First-principles data

Task: estimate the RPA+ on HSE06's orbitals result for Al diffusing interstitially in rutile tin dioxide (q=+3) (remark: this method missed its lab check).
Answer: migration barrier (along [0 0 1]) 0.23 eV

Task: estimate the r2SCAN result for the (110) Ag2CuPSe4 surface in #82 (Se-terminated, with AgP beneath).
Answer: work function 5.6 eV

Task: estimate the r2SCAN result for a neutral Nb vacancy in NbMnGe in P-62m (Nb-rich).
Answer: formation energy 2.3 eV

Q: What does r2SCAN with HSE06 band edges give for the O self-interstitial in Lu2Ti4O11 in #15 (in the growth regime where the defect forms most readily) (remark: further charges may be stable)?
A: The formation energy with Fermi level in mid gap is 2.46 eV.

Task: estimate the r2SCAN result for the (001) Ti6NbZn5 surface in #65 (terminated by 3 Ti, with NbZn2 beneath).
Answer: work function 3.8 eV

Q: What does r2SCAN give for ordered In0.25Al0.75P in #215?
A: The nearest neighbours (Al–P) is 2.38 Å and the nearest neighbours (In–P) is 2.52 Å.

Q: What does r2SCAN give for La on Al's site next to Zn on Al's site in α-Al2O3 in R-3c?
A: The transition level above valence band (+1/0) is 0.22 eV and the transition level above valence band (0/-1) is 1.09 eV.

Q: What does HSE06 give for the vacancy–vacancy complex (V_Se–V_W) in 2H-tungsten diselenide in #194 (remark: shallow levels aren't counted)?
A: The highest stable charge is 0 e.

Task: estimate the r2SCAN with HSE06 band edges result for Mg on the La site in LaCuHf2N4 in #63 (atomic chemical potentials pinned by the products of host decomposition) (remark: further charges may be stable).
Answer: formation energy with Fermi level in mid gap 2.22 eV

Q: What does r2SCAN give for the (0001) RbCd(CO3)F surface in #187 (terminated by half a plane of RbF, with CdCO3 beneath, from the bulk band edges)?
A: The electron affinity is 2.5 eV.

Q: What does r2SCAN+rVV10 give for a random alloy of Mo0.65Zr0.35S2 in R3m?
A: The formation energy is -1.1 eV/atom.

Q: What does r2SCAN with HSE06 band edges give for Si on the Sb site in enargite-type Cu3SbS4 (in the growth regime where the defect forms most readily) (remark: further charges may be stable)?
A: The formation energy with Fermi level in mid gap is 0.11 eV.